DFT results

With LDA, we obtain for ZrHf2SeTe5 [#156] (at 8 GPa) an atomic volume of 23 Å3/atom.